First-principles data

Calculations on LiAuI2 (I-42m) with r2SCAN+rVV10 yield a magnetization M of 0.00 μB per atom. With HSE06+D3, we obtain for trigonal ClIn3Se3 (P3m1) a magnetization M of 0.00 μB per atom. With r2SCAN+rVV10, we obtain for monoclinic BaHf2Se4 (P2/m) a magnetization M of 0.00 μB per atom. With PBE, we obtain for rhombohedral C2ScTc (R-3m) a magnetization M of 0.00 μB per atom. With r2SCAN+rVV10, we obtain for orthorhombic Cs2Ni3Se4 (Fmmm) a magnetization M of 0.00 μB per atom. Calculations on hexagonal Cd3LaPt2 (P6/mmm) with r2SCAN yield a magnetization M of 0.00 μB per atom. Calculations on D019 Al3Y (P63/mmc) with r2SCAN yield a magnetization M of 0.00 μB per atom. With r2SCAN+rVV10, we obtain for Li4MnZr2Cl12 (Cmmm) (remark: the magnetic order is undecided) a magnetization M of 0.26 μB per atom. Calculations on CaPd2Zn3 (P6/mmm) with r2SCAN yield a magnetization M of 0.00 μB per atom. Calculations on BaGaSi (P-6m2) with r2SCAN+rVV10 yield a magnetization M of 0.00 μB per atom. Calculations on LaPtP (I41md) with r2SCAN yield a magnetization M of 0.00 μB per atom. Calculations on TaH2 (P-3m1) with r2SCAN yield a magnetization M of 0.00 μB per atom. Calculations on monoclinic BrCl5Lu2O (Cm) with r2SCAN+D4 yield a magnetization M of 0.00 μB per atom. Calculations on rhombohedral CdGaNi3S2 (R-3m) with r2SCAN yield a magnetization M of 0.00 μB per atom. Calculations on orthorhombic O4Ra2Ti (Pna21) with r2SCAN yield a magnetization M of 0.00 μB per atom. Calculations on hexagonal BSnZr2 (P63/mmc) with r2SCAN+rVV10 yield a magnetization M of 0.00 μB per atom. Calculations on orthorhombic AsK2LaO5 (Pna21) with r2SCAN yield a magnetization M of 0.00 μB per atom. Calculations on Sr3Sc2O5I2 (I4/mmm) with r2SCAN+rVV10 yield a magnetization M of 0.00 μB per atom. With rev-vdW-DF2, we obtain for orthorhombic BrCl2Zr (Cmcm) a magnetization M of 0.00 μB per atom. With r2SCAN+rVV10, we obtain for orthorhombic LiN3Ti2 (Cmcm) a magnetization M of 0.00 μB per atom. Calculations on AgI (P3m1) with r2SCAN+rVV10 yield a magnetization M of 0.00 μB per atom. With r2SCAN+rVV10, we obtain for orthorhombic BaCu2Se2 (Pnma) a magnetization M of 0.00 μB per atom. With r2SCAN, we obtain for orthorhombic AsCsO3 (Cmc21) a magnetization M of 0.00 μB per atom. Calculations on tetragonal Cl5Cs2InZn (I4/mcm) with r2SCAN+rVV10 yield a magnetization M of 0.00 μB per atom. Calculations on tetragonal F6Rb3Tl (I4/mmm) with r2SCAN yield a magnetization M of 0.00 μB per atom. With r2SCAN, we obtain for CaSc2S4 (C2/m) a magnetization M of 0.00 μB per atom. Calculations on rhombohedral CNZr2 (R-3m) with r2SCAN+rVV10 yield a magnetization M of 0.00 μB per atom. Calculations on ZrVO3(PO4) (C2/m) with r2SCAN yield a magnetization M of 0.00 μB per atom. Calculations on tetragonal AlCuTe2 (P-4m2) with r2SCAN yield a magnetization M of 0.00 μB per atom. With r2SCAN+rVV10, we obtain for Y3ThIrBr5 (Cm) a magnetization M of 0.00 μB per atom. With r2SCAN+rVV10, we obtain for cubic Br4Ge (I-43m) a magnetization M of 0.00 μB per atom. Calculations on rhombohedral Al3CrH4O8 (R3m) with r2SCAN+U+rVV10 yield a magnetization M of 0.00 μB per atom.